At the DFT-LDA level, CaNiCuSi2 (I-4m2) shows an E_f of -0.59 eV/atom.